Simulation summary

Compound; Space group; Functional; Result
Ti3V2Zn; P4/mmm; r2SCAN meta-GGA; "elastic constant C11 175 GPa; elastic constant C12 92.9 GPa; elastic constant C13 96.1 GPa; elastic constant C33 171 GPa; elastic constant C44 84.7 GPa; elastic constant C66 71.4 GPa"
TaSe3; P21/m; r2SCAN+rVV10; "elastic constant C11 63.3 GPa; elastic constant C12 24.7 GPa; elastic constant C13 41.5 GPa; elastic constant C22 148 GPa; elastic constant C23 33.7 GPa; elastic constant C33 98.0 GPa"
MnTi2Se4; C2/m; r2SCAN meta-GGA; "elastic constant C11 107 GPa; elastic constant C12 30.9 GPa; elastic constant C13 34.8 GPa; elastic constant C22 131 GPa; elastic constant C23 37.5 GPa; elastic constant C33 117 GPa"
NiRe2O8·4H2O; P-1; r2SCAN+U+rVV10; "elastic constant C24 4.5 GPa; elastic constant C25 -0.9 GPa; elastic constant C26 -10.5 GPa; elastic constant C34 -5.6 GPa; elastic constant C35 2.7 GPa; elastic constant C36 -10.3 GPa"